PET-OMat-S (machine-learned potential) predicts that NiSnAs2 [R3m] has a mean atomic volume of 23.4 A^3/atom.

HSE06 hybrid DFT predicts that the (11-20) surface of Al2CS [R3m] (5.2 Å film) has an electron affinity of 4.09 eV.

DFT-LDA gives a (010)-oriented film of ordered TaAs0.5P0.5 (~8 Å thick ({100} of the parent tetragonal lattice), outermost As replaced by Bi) a mean NN distance of 2.544 Å, a z_max − z_min of the atomic positions of 8.579 Å and a substituent–host nearest-neighbor distance in the film of 3.079 Å.

DFT (PBE) predicts that a neutral Ge-on-Si antisite (site 3 of 3) in Ge4Si3C [P3m1] (32-atom cell) has a density of states N(E) averaged over approximately E_F ± 0.4 eV of 0.103 states/eV per atom.

PET-OMAD-S (machine-learned potential) gives the (100) surface of ordered Pd2Ge0.5Si0.5 [C2/m, No. 12] (9.9 Å thick film) (remark: doubtful) a surface energy of 1.15 J m-2.

DFT-LDA predicts that YScAlInN4 [Pmm2, No. 25] has a calculated band gap of 1.17 eV.

PET-OMat-S+D3(BJ) (machine-learned potential) gives the (100) surface of Ba2CdAs2 [Cmc21] (6.8 Å film) a surface energy of 0.87 J m-2.

When bulk ZnO (phase not stated) is measured, the band gap is 3.37 eV (bulk literature value). r²SCAN+D3(BJ) gives the (100) surface of BCT-ZnO (5.5 Å thick film) a calculated band gap of 1.81 eV.

DFT (PBE) gives the (11-20) surface of ZrNbN2 [P-6m2, No. 187] (7.7 Å thick film) an electron work function of 3.81 eV.

DFT (PBEsol) gives the (110) surface of Be3ZnO4 [Amm2, No. 38] (3.9 Å thick film) a calculated lowest direct bandgap of 3.465 eV.

DFT (PBE) gives a (110)-oriented film of VFe (≈10 Å thick, V → Ti substitution at the outermost V sites) an electron work function of 4.23 eV.

PET-MAD-S 1.6 (machine-learned potential) predicts that a neutral vacant C site (Vac_{C}) in ZrTaC2 [R-3m, No. 166] (28-atom simulation cell, with respect to the elemental phases) has an E_form of 1.22 eV.